Simulation summary

transition-state theory on rev-vdW-DF2//r2SCAN+rVV10 (no better than guessing on published processes) predicts that the initial uptake of tetrakis(dimethylamido)hafnium after the inhibitor acetylacetone (enol) (100 Pa; a layer with a one-molecule gap in each cell wherever it stays) on bare Mo(110) vs. a-HfO2 (6.7 OH/nm²) (under 10 Pa of precursor) (remark: this method missed its lab check on sticking probabilities; first steps on ideal surfaces, not a film's selectivity; one patch of a glass that a learned potential made; the limits are for a further step that takes 1 s or no time; this approach missed its lab check on selectivity; uptake on HfO2 is rough; uptake on Mo(110) is rough) has a lower limit of log10 of the uptake-rate ratio Mo(110)/HfO2 at 150 °C of -0.4, a lower limit of log10 of the uptake-rate ratio Mo(110)/HfO2 at 250 °C of -0.3, an orders of magnitude by which uptake on Mo(110) is faster than on HfO2 at 150 °C, upper limit of 9.1 and an orders of magnitude by which uptake on Mo(110) is faster than on HfO2 at 250 °C, upper limit of 7.4.